First-principles data

## USSe (Pnma), +1% [100] uniaxial strain
DFT-r2SCAN results
volume: 22.4 Å³/atom

## Sn₄SSeTe₂ (Cmmm), at a pressure of 1 GPa
WC results
computed band gap: 0.00 eV